First-principles data

crystal; system; theory; remark; mean optical permittivity
tetragonal (P42/nmc) HfO2 with Zr on 75% of the cation sites, with the dopants filling adjacent cation planes in turn, normal to the polar phase's b axis; stress-free, Zr24Hf8O64 cell; DFT-LDA; not checked against measurements; 5.50
monoclinic (P21/c) ZrO2 with Sc on 6.25% of the cation sites and Mo on 3.12% of the cation sites; stress-free, one quasi-random Zr29Sc2MoO64 cell; DFT (PBEsol); not checked against measurements; 5.43